Computed values

[an independent-particle absorption spectrum (r2SCAN+rVV10, shifted to HSE06's gap)] hexagonal RbCuSe [No. 194]: optical anisotropy Δn (589 nm) = 0.528, 589 nm refractive index = 2.49, calculated blueshift of the optical absorption onset from the electronic band gap = 0.00 eV